First-principles data

compound & symmetry & system & theory & remark & result & experiment \\
\hline
Bi2Pt2O7 & Fd-3m & F on O's site, site 8a at 0.12 0.12 0.12 & DFT-HSE06 & further charges may be stable & transition level above valence band (+1/0) 1.81 eV; transition level below conduction band (+1/0) 0.28 eV & - \\
tetragonal ZnP$_{4}$ & P4$_{1}$2$_{1}$2 & Si substituting for P (Si$_\text{P}$), site 8b at 0.07 0.68 0.8 & r2SCAN with HSE06 band edges & - & transition level above valence band (0/-1) 0.01 eV; transition level below conduction band (0/-1) 1.54 eV & - \\
monoclinic CaO$_{2}$ & C2/c & C substituting for O (C$_\text{O}$) & DFT-HSE06 & - & transition level above valence band (+2/0) 1.19 eV; transition level below conduction band (+2/0) 3.98 eV & - \\
Ca2HfZrO6 & P21/c & F on O's site, site 4e at 0.35 0.04 0.25 & r2SCAN with HSE06 band edges & further charges may be stable & transition level above valence band (+1/0) 5.39 eV; transition level below conduction band (+1/0) 0.46 eV & - \\
wurtzite SiC & - & P substituting for C (P$_\text{C}$) & r2SCAN with HSE06 band edges & further charges may be stable & transition level above valence band (+1/0) 3.12 eV; transition level below conduction band (+1/0) 0.05 eV & SiC (4H, P63mc): defect level below the conduction band = 93 meV (for P, donor); SiC (6H, P63mc): defect level below the conduction band = 110 meV (for P, donor, cubic site) \\
ZnAlSbTe & R3m & O on Sb's site & DFT-HSE06 & - & transition level above valence band (+1/-1) 0.88 eV; transition level below conduction band (+1/-1) 1.17 eV & - \\
cubic Zn$_{4}$Se$_{3}$S & P$\bar{4}$3m & H interstitial (H$_\text{i}$) & r2SCAN with HSE06 band edges & - & transition level above valence band (+1/-1) 1.80 eV; transition level below conduction band (+1/-1) 0.78 eV & - \\
triclinic GaAl$_{3}$O$_{6}$ & P$\bar{1}$ & Mg substituting for Ga (Mg$_\text{Ga}$) & r2SCAN with HSE06 band edges & further charges may be stable & transition level above valence band (0/-1) 1.69 eV; transition level below conduction band (0/-1) 4.08 eV & - \\
orthorhombic HfO$_{2}$ & Pca2$_{1}$ & Mg substituting for Hf paired with Sr substituting for Hf (Mg$_\text{Hf}$–Sr$_\text{Hf}$) & DFT-r2SCAN & the host may rearrange around Mg_Hf–Sr_Hf(0); the host may rearrange around Mg_Hf–Sr_Hf(-2) & transition level above valence band (0/-2) 0.62 eV & - \\
monoclinic Ca$_{4}$SiN$_{4}$ & P2$_{1}$/c & Si on the N site (Si$_\text{N}$), site 4e at 0.4 0.53 0.6 & r2SCAN with HSE06 band edges & further charges may be stable & transition level above valence band (+3/+2) 0.04 eV; transition level below conduction band (+3/+2) 2.43 eV; transition level above valence band (+2/+1) 0.70 eV; transition level below conduction band (+2/+1) 1.76 eV; transition level above valence band (+1/0) 1.39 eV; transition level below conduction band (+1/0) 1.07 eV & - \\
cubic Mg$_{3}$As$_{2}$ & Ia$\bar{3}$ & vacant As site (Va$_\text{As}$), site 8a at 0 0 0 & r2SCAN with HSE06 band edges & - & transition level above valence band (+3/+2) 0.38 eV; transition level below conduction band (+3/+2) 1.67 eV; transition level above valence band (+2/+1) 0.56 eV; transition level below conduction band (+2/+1) 1.49 eV; transition level above valence band (+1/0) 1.88 eV; transition level below conduction band (+1/0) 0.17 eV & - \\
Cu2O & Pn-3m & interstitial H & DFT-HSE06 & the host may rearrange around H_i(-1) & transition level above valence band (0/-1) 1.55 eV; transition level below conduction band (0/-1) 0.48 eV & - \\